Computed values

According to HSE06, FrScF4 (Cmcm) has a calculated least direct gap of 8.36 eV, a calculated band gap with spin-orbit coupling of 7.92 eV and a calculated least direct gap with spin-orbit coupling of 7.97 eV. At the r2SCAN level, beta-Cu7PSe6 shows a mean electron effective mass of 0.45 m_e. According to r2SCAN+rVV10, Ba2MnZrTe5 (Cmc21) has a largest spin moment within a sphere of 4.23 μB and a best other order less best altermagnet of -22 meV per magnetic atom. At the r2SCAN level, KAg2F4 (C2/c) shows a Curie Weiss temperature of -31 K. According to r2SCAN, LaRe2Si2 (Imma) has a unscreened plasma energy of free electrons of 2.50 eV, a least unscreened plasma energy over polarisations of 1.29 eV, a lowest plasmon of 16.53 eV, a sunlight absorbed by an opaque piece of 49 %, a daylight through a 10 nm film of 19 % and a width of hyperbolic range of 0.00 eV. According to r2SCAN+rVV10, C12H18Cl2N2O2 (P-1) has an electron mass (along [101]) of 1.6 m_e, an electron mass (at 19° from a) of 6.3 m_e and an electron mass (normal to the ac plane) of 34 m_e. At the r2SCAN level, Ca4PdN (C2/c) shows a states at the Fermi level of 0.40 per eV per atom. At the r2SCAN+rVV10 level, B4H10 (P21/c) shows an electrons per atom (filled shells, B 2p) of 2.5, a band centre from the valence band top (filled shells, B 2p) of -2.45 eV, an electrons per atom (filled shells, H 1s) of 0.9 and a band centre from the valence band top (filled shells, H 1s) of -2.93 eV. At the r2SCAN+rVV10 level, Fr2InGaCl6 (Fm-3m) shows a calculated least direct gap of 2.58 eV, a calculated band gap with spin-orbit coupling of 1.93 eV and a calculated least direct gap with spin-orbit coupling of 2.58 eV. At the r2SCAN level, tI32-BaGe3 shows a formation energy of -0.33 eV/atom. At the r2SCAN+rVV10 level, Ba2MnTe2F2 (P-4m2) shows a gap slope with pressure of -3.8 meV/GPa, a calculated gap slope with log volume of 0.16 eV, a calculated least direct gap slope with log volume of 0.77 eV, a log moment slope with log volume of 0.21 and a hydrostatic bulk modulus of 43.4 GPa. At the r2SCAN level, ScTiAl2 (P4/mmm) shows a formation energy of -0.44 eV/atom. According to r2SCAN, BaCa2Zn4 (Immm) has a colour CIELAB (L*) of 87, a colour CIELAB (a*) of 0.00, a colour CIELAB (b*) of 6 and a colour CIELAB (C*) of 6. At the r2SCAN+U level, AgFeF5 (C2/c) shows a field gradient Vzz (Ag) of -12.8 ×10²¹ V/m², a field gradient's asymmetry (Ag) of 0.10, a field gradient Vzz (Fe) of 2.82 ×10²¹ V/m² and a field gradient's asymmetry (Fe) of 0.46. At the r2SCAN+U shifted to the HSE06 gap level, BiMn2O2(PO4) (Pnma) shows a refractive index at long wavelengths of 1.91, an electronic permittivity of 3.66, a refractive index at 589 nm of 1.95, a birefringence at long wavelengths of 0.065, a birefringence at 589 nm of 0.075 and a Abbe number of 32. According to r2SCAN, Na2MnUSe4 (P2/m) has an effective density of valence states at 300 K of 2.8e+20 per cm³, a distance to the next valence band of its spin of 0.31 eV and a distance to the valence top of the other spin of 1.22 eV. At the r2SCAN level, La2Pd4Pt2Si (I4/mmm) shows a width of hyperbolic range of 0.00 eV and a mean interband ε2 from 800 to 2500 nm of 40. According to r2SCAN+rVV10, C14H18O2 (P-1) has an electron density of states mass of 11 m_e, an effective density of conduction states at 300 K of 9e+20 per cm³, a distance to the next conduction band of 0.00 eV, a hole mass of 5.1 m_e, a hole density of states mass of 5.0 m_e and an effective density of valence states at 300 K of 2.8e+20 per cm³. At the r2SCAN level, Pd5Au4Zn (P4/mmm) shows a states at the Fermi level per eV per atom of its element (Pd 4d) of 0.45, a states at the Fermi level per eV per atom of its element (Au 5d) of 0.14 and a states at the Fermi level per eV per atom of its element (Zn 3d) of 0.006. At the r2SCAN level, Sn-119 Moessbauer spectrometry of La8Ag2Sn (C2/m) shows an isomer shift against CaSnO3 or SnO2 (Sn) of 1.86 mm/s, a quadrupole splitting (Sn) of 0.57 mm/s, a field gradient Vzz (Sn) of -6.91 ×10²¹ V/m² and a field gradient's asymmetry (Sn) of 0.08. At the r2SCAN level, CaPdAuGa2 (I-4m2) shows a volume of 19.6 Å³/atom. According to r2SCAN, La3NiGa5 (P-62m) has an interband ε2 (0.5 eV) of 42, an interband ε2 (0.75 eV) of 38, an interband ε2 (1 eV) of 40, an interband ε2 (1.25 eV) of 31, an interband ε2 (1.5 eV) of 31 and an interband ε2 (2 eV) of 29. According to HSE06, Li6CuF8 (I4/mmm) has a calculated band gap of 4.25 eV. At the r2SCAN level, EuTa6O16 (Amm2) shows a states at the Fermi level of 0.19 per eV per atom. According to r2SCAN, Ag5Se2F2 (C2/m) has a shear modulus of 10.2 GPa, a Young's modulus of 28.8 GPa, a Poisson ratio of 0.41, a density of 7.10 g/cm³, a hydrostatic bulk modulus of 47.6 GPa and a universal anisotropy index of 20. At the r2SCAN+U+rVV10 level, KHg2FeCl8 (P-1) shows a formation energy of -1.08 eV/atom. At the r2SCAN level, Li3In3RhO8 (R-3m) shows an electron mass (in the ab plane) of 2.0 m_e and an electron mass (along c) of 6.4 m_e. At the r2SCAN+rVV10 level, K2Cu2UTe4 (C2/m) shows a states at the Fermi level per eV per atom of its element (Cu 3d) of 0.061, a states at the Fermi level per eV per atom of its element (U 6d) of 0.062, a states at the Fermi level per eV per atom of its element (U 5f) of 1.57, a states at the Fermi level per eV per atom of its element (Te 5s) of 0.003 and a states at the Fermi level per eV per atom of its element (Te 5p) of 0.14. According to r2SCAN+U, Ni5VO4(BO3)2 (Pmc21) has a states at the Fermi level of 0.16 per eV per atom. At the r2SCAN level, Rh5Zn (C2/m) shows a nearest neighbours (Rh–Rh) of 2.66 Å and a nearest neighbours (Rh–Zn) of 2.67 Å. At the r2SCAN+rVV10 level, Cr3Se4 (P-3m1) shows a volume of 19.8 Å³/atom. According to r2SCAN+rVV10, Ba3As2 (P-3m1) has an elastic constant (C11) of 58.2 GPa, an elastic constant (C12) of 31.4 GPa, an elastic constant (C13) of 22.6 GPa, an elastic constant (C33) of 42.7 GPa, an elastic constant (C44) of 20.4 GPa and an elastic constant (C14) of -5.5 GPa.